Formula  Case  Theory  Remark  Result
bare tungsten(110)  reaction Mo(cht)(CO)3 → Mo(cht)(CO)2* + CO* (Mo(cht)(CO)3 = tricarbonyl(cycloheptatriene)molybdenum) at a full inhibitor layer of acetylacetone (enol) (bound by Hacac → C5H7O2* + ½ H2; 2.7 per nm²), supercell area 1.48 nm², p_gas = 10 Pa  transition-state theory on optB88-vdW//r²SCAN+rVV10  not checked against measurements; from a constrained structure, not a true saddle; other bonds change too; the top may be a constrained point on the way into the layer; with estimated vibrations  E_a(from adsorbed state, 250 °C) in the Arrhenius rate law 1.98 eV; log10 of the rate constant from the adsorbed state in s⁻¹ at 250 °C -9.7; log10(k_−1/s⁻¹) for the reverse step at 250 °C -6.7; log10 of the reactive sticking coefficient at 250 °C -21.5
bare ruthenium(0001)  reaction EtSH → SEt* + H* (by S-H scission; EtSH = ethanethiol), supercell area 1.01 nm², p_gas = 10 Pa  transition-state theory on r²SCAN+rVV10  this method missed its lab check on sticking probabilities; with estimated vibrations  E_a(from adsorbed state, 250 °C) in the Arrhenius rate law 0.15 eV; log10(A / s⁻¹) for the reaction from the adsorbed state at 250 °C 12.5; log10 of the rate constant from the adsorbed state in s⁻¹ at 250 °C 11.1; log10(k_−1/s⁻¹) for the reverse step at 250 °C -3.1; log10 of the reactive sticking coefficient at 250 °C 0.0
amorphous Al2O3 with 7.2×10¹⁴ OH/cm²  reaction O-H* + SiMe2(NMe2)2 → O-SiMe2(NMe2)* + HNMe2 (SiMe2(NMe2)2 = bis(dimethylamino)dimethylsilane), supercell area 1.11 nm², p_gas = 10 Pa  transition-state theory on optB88-vdW//r²SCAN+rVV10  r2SCAN+rVV10 missed its lab check on sticking probabilities; a higher saddle may lie on the way; one patch of a glass that a learned potential made; the slab has a lower form  E_a(from adsorbed state, 250 °C) in the Arrhenius rate law 0.78 eV; log10 of the rate constant from the adsorbed state in s⁻¹ at 250 °C 4.1; log10(k_−1/s⁻¹) for the reverse step at 250 °C 13.0; log10 of the reactive sticking coefficient at 250 °C -3.3
amorphous SiO2 with 4.1×10¹⁴ OH/cm²  reaction Ru(tmm)(CO)3 → Ru(tmm)(CO)2* + CO (Ru(tmm)(CO)3 = tricarbonyl(trimethylenemethane)ruthenium) at a full inhibitor layer of (dimethylamino)trimethylsilane (bound by SiMe3(NMe2) + H* → SiC3H9* + C2H7N; 2.8 per nm²), supercell area 1.45 nm², p_gas = 10 Pa  transition-state theory on ωB97M-V//r²SCAN+rVV10  not checked against measurements; from a constrained structure, not a true saddle; one patch of a glass that a learned potential made; the slab has a lower form; with estimated vibrations  E_a(from adsorbed state, 250 °C) in the Arrhenius rate law 2.85 eV; log10 of the rate constant from the adsorbed state in s⁻¹ at 250 °C -15.6; log10 of the reactive sticking coefficient at 250 °C -28.5
amorphous HfO2 with 6.7×10¹⁴ OH/cm²  reaction O-H* + MoCl5 → O-MoCl4* + HCl at a full inhibitor layer of bis(dimethylamino)dimethylsilane (bound by SiMe2(NMe2)2 + H* → SiC4H12N* + C2H7N; 1.7 per nm²), supercell area 1.19 nm², p_gas = 10 Pa  transition-state theory on HSE06-D3(BJ)//r²SCAN+rVV10  not checked against measurements; from a constrained structure, not a true saddle; its electronic state is in doubt; one patch of a glass that a learned potential made; with estimated vibrations  E_a(from adsorbed state, 400 °C) in the Arrhenius rate law 0.26 eV; log10 of the rate constant from the adsorbed state in s⁻¹ at 400 °C 8.8; log10 of the reactive sticking coefficient at 400 °C -2.2
amorphous Si3N4 with 4.3 NH2 and 4.3 NH per nm²  reaction WF6 → WF5* + F* (opening one of the surface's Si-N bonds), 1.16 nm² cell, gas at 10 Pa  transition-state theory on optB88-vdW//r²SCAN+rVV10  r2SCAN+rVV10 missed its lab check on sticking probabilities; a higher saddle may lie on the way; an unconfirmed saddle; its edge-sharing tetrahedra may be unusually reactive; one patch of a glass that a learned potential made; the adsorbed molecule has a nearly broken bond; the slab has a lower form; with estimated vibrations  E_a(from adsorbed state, 250 °C) in the Arrhenius rate law 0.72 eV; log10 of the rate constant from the adsorbed state in s⁻¹ at 250 °C 8.9; log10(forward TOF / s⁻¹) at 250 °C, without the back reaction 3.9
clean (100) surface of TiN  reaction [C4H7O]* + Ru(EtCp)(dmpd) → dmpd* + [C4H7O]Ru(EtCp)* (Ru(EtCp)(dmpd) = (2,4-dimethylpentadienyl)(ethylcyclopentadienyl)ruthenium) at a full inhibitor layer of butanal (bound by butanal → C4H7O* + ½ H2; 5.6 per nm²), less one molecule per cell,, supercell area 1.78 nm², p_gas = 10 Pa  transition-state theory on rev-vdW-DF2//r²SCAN+rVV10  not checked against measurements; a structure isn't fully relaxed; from a constrained structure, not a true saddle; with estimated vibrations  E_a(from adsorbed state, 250 °C) in the Arrhenius rate law 5.03 eV; log10 of the rate constant from the adsorbed state in s⁻¹ at 250 °C -34.9; log10 of the reactive sticking coefficient at 250 °C -49.3
bare Cu(111)  reaction Hf(NMe2)4 → C8H23HfN4* + H* (by C-H scission; Hf(NMe2)4 = tetrakis(dimethylamido)hafnium) at a full inhibitor layer of hexafluoroacetylacetone (enol) (bound by Hhfac → C5HO2F6* + ½ H2; 2.7 per nm²), 1.48 nm² cell, gas at 10 Pa  transition-state theory on r²SCAN+rVV10  not checked against measurements; the inhibitors move aside, over an unknown barrier; with estimated vibrations  E_a(from adsorbed state, 250 °C) in the Arrhenius rate law 0.81 eV; log10(A / s⁻¹) for the reaction from the adsorbed state at 250 °C 9.9; log10 of the rate constant from the adsorbed state in s⁻¹ at 250 °C 2.1; log10(k_−1/s⁻¹) for the reverse step at 250 °C 8.9; log10 of the reactive sticking coefficient at 250 °C -11.9
native oxide of Co metal (wurtzite CoO(0001) model, 5.7 bridging OH groups per nm²)  reaction MoF6 → MoF5* + F*, supercell area 1.40 nm², p_gas = 10 Pa  transition-state theory on r²SCAN+rVV10  this method missed its lab check on sticking probabilities; a higher saddle may lie on the way; a lower path may exist; includes a rearrangement of the surface; other bonds change too; the saddle may be that of another motion  E_a(from adsorbed state, 250 °C) in the Arrhenius rate law 0.45 eV; log10(A / s⁻¹) for the reaction from the adsorbed state at 250 °C 13.1; log10 of the rate constant from the adsorbed state in s⁻¹ at 250 °C 8.7
amorphous TiO2 with 4.1×10¹⁴ OH/cm²  reaction O-H* + MoO2Cl2 → O-MoO2Cl* + HCl at a full inhibitor layer of aniline (bound by aniline + OH* → C6H6N* + H2O; 2.7 per nm²), supercell area 1.46 nm², p_gas = 10 Pa  transition-state theory on HSE06-D3(BJ)//r²SCAN+rVV10  not checked against measurements; one patch of a glass that a learned potential made; with estimated vibrations  E_a(from adsorbed state, 400 °C) in the Arrhenius rate law 0.32 eV; log10 of the rate constant from the adsorbed state in s⁻¹ at 400 °C 10.8; log10(k_−1/s⁻¹) for the reverse step at 400 °C 12.1; Arrhenius activation energy for desorption of the gaseous product at 400 °C 0.43 eV; log10 k_des (k_des in s⁻¹) for the gaseous product at 400 °C 11.8; log10 of the reactive sticking coefficient at 400 °C 0.0